We ran BEEF-vdW on rhombohedral AlCaGaIr in R3m, #160 and found that its calculated band gap is 0.00 eV.